DFT results

| Compound | Symmetry | Functional | Result |
|---|---|---|---|
| tetragonal FeZrBC | P4/nmm | r2SCAN | average volume of zirconium atoms by Bader partitioning 11.6 Å^3; average volume of iron atoms by Bader partitioning 11.0 Å^3; average volume of boron atoms by Bader partitioning 7.4 Å^3; average volume of carbon atoms by Bader partitioning 13.4 Å^3 |
| Li2RuTeO6 | Pnn2 | r2SCAN | average volume of lithium atoms by Bader partitioning 3.0 Å^3; average volume of ruthenium atoms by Bader partitioning 10.8 Å^3; average volume of tellurium atoms by Bader partitioning 9.0 Å^3; average volume of oxygen atoms by Bader partitioning 13.1 Å^3 |
| monoclinic C12H8Eu2N4O14 | C2/c | r²SCAN+rVV10 | average volume of europium atoms by Bader partitioning 14.7 Å^3; average volume of carbon atoms by Bader partitioning 7.1 Å^3; average volume of oxygen atoms by Bader partitioning 16.1 Å^3; average volume of nitrogen atoms by Bader partitioning 14.5 Å^3; average volume of hydrogen atoms by Bader partitioning 3.0 Å^3 |
| orthorhombic Zn3Y2 | Immm | r2SCAN | average volume of yttrium atoms by Bader partitioning 18.1 Å^3; average volume of zinc atoms by Bader partitioning 23.0 Å^3 |
| hexagonal In3RhLa3Ge2 | P-62m | r2SCAN | average volume of lanthanum atoms by Bader partitioning 23.4 Å^3; average volume of rhodium atoms by Bader partitioning 23.5 Å^3; average volume of indium atoms by Bader partitioning 23.6 Å^3; average volume of germanium atoms by Bader partitioning 28.4 Å^3 |
| monoclinic Pd6RuNb2 | C2/m | r2SCAN | average volume of niobium atoms by Bader partitioning 12.8 Å^3; average volume of ruthenium atoms by Bader partitioning 15.6 Å^3; average volume of palladium atoms by Bader partitioning 16.0 Å^3 |
| Ba2LaInO5 | Cmc21 | r2SCAN | average volume of barium atoms by Bader partitioning 23.7 Å^3; average volume of lanthanum atoms by Bader partitioning 18.7 Å^3; average volume of indium atoms by Bader partitioning 13.8 Å^3; average volume of oxygen atoms by Bader partitioning 15.7 Å^3 |
| orthorhombic AlMg2Sc | Pmmm | r2SCAN | average volume of scandium atoms by Bader partitioning 14.5 Å^3; average volume of magnesium atoms by Bader partitioning 13.1 Å^3; average volume of aluminum atoms by Bader partitioning 41.4 Å^3 |
| LaPd6Pt6 | Immm | r2SCAN | average volume of lanthanum atoms by Bader partitioning 19.6 Å^3; average volume of palladium atoms by Bader partitioning 16.1 Å^3; average volume of platinum atoms by Bader partitioning 17.1 Å^3 |
| tetragonal Ga3ZnCu4La2 | P-4m2 | r2SCAN | average volume of lanthanum atoms by Bader partitioning 22.0 Å^3; average volume of copper atoms by Bader partitioning 16.8 Å^3; average volume of zinc atoms by Bader partitioning 16.4 Å^3; average volume of gallium atoms by Bader partitioning 18.3 Å^3 |
| Zr6CON2 | R3 | r2SCAN | average volume of zirconium atoms by Bader partitioning 16.1 Å^3; average volume of carbon atoms by Bader partitioning 14.4 Å^3; average volume of oxygen atoms by Bader partitioning 10.9 Å^3; average volume of nitrogen atoms by Bader partitioning 12.4 Å^3 |
| hexagonal Ti6BAs2 | P-62m | r2SCAN | average volume of titanium atoms by Bader partitioning 11.7 Å^3; average volume of boron atoms by Bader partitioning 16.1 Å^3; average volume of arsenic atoms by Bader partitioning 23.2 Å^3 |
| orthorhombic CrV5 | Cmmm | r2SCAN | average volume of vanadium atoms by Bader partitioning 12.6 Å^3; average volume of chromium atoms by Bader partitioning 14.8 Å^3 |
| triclinic C16H14N4O4 | P-1 | r²SCAN+rVV10 | average volume of carbon atoms by Bader partitioning 8.8 Å^3; average volume of hydrogen atoms by Bader partitioning 6.0 Å^3; average volume of oxygen atoms by Bader partitioning 15.6 Å^3; average volume of nitrogen atoms by Bader partitioning 12.9 Å^3 |
| orthorhombic Pd6RhMg5 | Immm | r2SCAN | average volume of magnesium atoms by Bader partitioning 5.4 Å^3; average volume of rhodium atoms by Bader partitioning 19.1 Å^3; average volume of palladium atoms by Bader partitioning 23.1 Å^3 |
| trigonal UNaCsCl6 | P-31c | r²SCAN+U | average volume of cesium atoms by Bader partitioning 40.0 Å^3; average volume of sodium atoms by Bader partitioning 9.3 Å^3; average volume of uranium atoms by Bader partitioning 19.1 Å^3; average volume of chlorine atoms by Bader partitioning 36.7 Å^3 |